Calculated properties

Q: What does HSE06 ΔSCF on r2SCAN geometries give for a complex of As on the Si site and Sc on the Si site (As_Si–Sc_Si) in 4H-silicon carbide in P6₃mc (4H polytype, charge 0, on the Si site with 4 C at 1.89 to 1.90 Å and the Si site with 4 C at 1.88 to 1.89 Å, atom: As with 4 C at 1.88 to 1.94 Å, part of the defect) (remark: such values missed their lab check)?
A: The ΔEB(As 3d) relative to As_Si (q = +1) is -0.45 eV.

Task: estimate the rev-vdW-DF2//r2SCAN+rVV10 result for the reaction BH2* → BH* + H* (decomposition of an adsorbed fragment; the group's H moves to a surface Ge atom that is two bonds from its site, and its B atom bonds to a surface Ge atom that is bonded to its site) at the two atoms of one dimer (Ge-BH2 and Ge-H) on otherwise clean Ge(001) surface in its 2×1 reconstruction under −3.0% in-plane strain (2.41 nm² cell) (remark: not checked against measurements; the surface rearranged as it relaxed).
Answer: reaction energy to the product at the most stable site found -0.04 eV

Q: What does r2SCAN give for dissolved Ga in TiB2 in P6/mmm (rich limits set by the pure elements or spontaneous vacancies, ignoring other compounds) (remark: this method missed its lab check; may not be converged with the cell's size; this route is in doubt)?
A: The equilibrium activation energy for diffusion by the Ti vacancy mechanism, relative to its most stable site (Ti-rich limit) is 13.32 eV and the activation energy for Ti-vacancy-mediated diffusion at equilibrium under B-rich conditions, referenced to the most stable site is 6.80 eV.

Task: estimate the r2SCAN on HSE06 geometries result for antisite B on the N sublattice (B_N) in h-boron nitride (at the measured lattice, charge +1, spin 1/2, about C1 symmetry, nucleus: N with 3 B at 1.44 to 1.47 Å, 2.56 Å from the atom with the most spin) (remark: the state is in doubt; in a test radical the isotropic part was over 25% off the all-electron value).
Answer: isotropic part of the nitrogen-14 hyperfine tensor 16.1 MHz and axial part b of the ¹⁴N hyperfine interaction (A∥ = a_iso + 2b) 3.72 MHz

Q: What does optB88-vdW//rev-vdW-DF2 give for CH₃NCH₂ on Al-terminated Al₃Ti(110) with 8.6 C atoms per nm² preadsorbed (1.4 nm² cell) (remark: the same calculation in rev-vdW-DF2 missed its lab check on clean surfaces; the surface itself rearranges; the layer rearranges into a lower form than its reference; the layer has a lower arrangement that the search missed; may include a further rebuilding of the surface)?
A: The E_ads (negative if bound) is -2.79 eV.

Task: estimate the r2SCAN result for interstitial Li in amorphous W₆₄B₂₀N₁₆ (relaxed from the largest voids, mean over sites) (remark: a learned potential made the glass).
Answer: net Bader charge on Li in the relaxed resting position 0.83 e, Li Bader volume at the local minimum 2.4 Å³, magnetic moment of Li at rest (not at a saddle point) 0 μ_B and nearest-neighbor distance of Li in the relaxed structure 1.88 Å

Q: What does r2SCAN give for an O atom (bonded to 3 Ga; to 2 Ga without the defect; 2.78 Å from the defect) at an O vacancy holding one H (charge -1; as H on metal; the missing O was bonded to 2 Ga and 1 Zn; nearest metals Zn at 1.7 Å, Ga at 1.7 Å, Ga at 2.1 Å, Zn at 3.4 Å and Ga at 3.5 Å) in amorphous GaZnO_x (Ga/Zn = 1/1) (remark: such values missed their lab check; a learned potential made the glass; metals trap two of the electrons)?
A: The nuclear quadrupole coupling constant C_Q of ¹⁷O is 5.71 MHz and the asymmetry ηQ of the quadrupole coupling tensor is 0.37.

Task: estimate the LC-ωPBE-D3(BJ)/SMD//B3LYP-D4 result for the breaking of the germanium–germanium bond in Ge(OH)₃-GeH₃ (a molecular model of germanium) by the HF₂⁻ anion with the NH₄⁺ cation in water (3 further explicit waters, etchant at 1 mol/L, its parts already together, associative path) (remark: this method missed its lab check).
Answer: relative free energy of the product complex (PC) at 25 °C, with the sum of the isolated reactants set to zero -5.8 kJ mol⁻¹

Q: What does transition-state theory on HSE06-D3(BJ)//r2SCAN+rVV10 give for the reaction O-Ta(NMe2)4* + H2O → O-Ta(NMe2)3(OH)* + HNMe2 (co-reactant's ligand exchange; following O-H* + Ta(NMe2)5 → O-Ta(NMe2)4* + HNMe2; the grafted Ta is bonded to one O and one OH of the surface) on hydroxylated (1̄11) surface of monoclinic HfO₂, bearing 2.3 terminal and 2.3 bridging OH groups per square nanometre (1.31 nm² cell) (remark: r2SCAN+rVV10 missed its lab check on barriers; a barrierless path may exist; the barrier may be largely the molecule's release from another site)?
A: The log₁₀ of the rate of crossing the barrier from the gas, per free site, in s⁻¹, at p = 1 Torr and T = 200 °C is -1.5, the log₁₀ of the rate of crossing the barrier from the gas, per free site, in s⁻¹, at p = 1 Torr and T = 300 °C is -0.9, the log₁₀ of the rate of crossing the barrier from the gas, per free site, in s⁻¹, at p = 1 Torr and T = 400 °C is -0.4, the base-10 logarithm of the rate constant (s⁻¹) at 100 °C, with the adsorbed state as the initial state is -3.3, the base-10 logarithm of the rate constant (s⁻¹) at 200 °C, with the adsorbed state as the initial state is 0.3 and the base-10 logarithm of the rate constant (s⁻¹) at 300 °C, with the adsorbed state as the initial state is 2.6.

Task: estimate the r2SCAN result for an O atom (bonded to 2 In and 2 Ga; to 1 In and 2 Ga without the defect; 2.59 Å from the defect) at an O vacancy with one H 2.3 Å away (charge -1; as H on metal; the missing O was bonded to 1 In and 2 Ga; the metals nearest to the vacant site are Ga at 1.7 Å, In at 1.7 Å, Ga at 2.2 Å, Zn at 3.2 Å and In at 3.2 Å) in amorphous In-Ga-Zn oxide (In:Ga:Zn = 2:1:1) (remark: such values missed their lab check; a learned potential made the glass; it may ionize in a larger cell; metals trap two of the electrons, and in HSE06 such forms are almost never as stable as charge +1; the sign means little, as η is near 1).
Answer: nuclear quadrupole coupling constant C_Q of ¹⁷O 2.87 MHz and asymmetry ηQ of the quadrupole coupling tensor 0.96

Task: estimate the r2SCAN on r2SCAN+rVV10 geometries result for a C atom (bonded to 3 H and Al) of intact adsorbed AlMe on bare Cu(111) surface (coverage 1.14 per nm²) (remark: the hole is probably overscreened in this small cell).
Answer: Bader charge of C with the core hole (hole charge included) -1.39 e and Bader electrons gained by the adsorbate upon core-hole creation (overestimates the charge transfer) 0.78

Task: estimate the ωB97M-V/SMD//B3LYP-D4 result for the aqueous-phase hydrolysis of the Si-N linkage by water in the Si(NH₂)₃-N(CH₃)SiH₃ cluster representing SiCN (3 further explicit waters, in pure water, associative path) (remark: this method missed its lab check; ωB97M-V's Si-N barriers are far below those from measured etch rates).
Answer: largest free energy barrier at 25 °C measured from the reactants or any preceding minimum 83.4 kJ mol⁻¹ and log10(k_Eyring/s⁻¹) per bond at 25 °C in pure water -1.8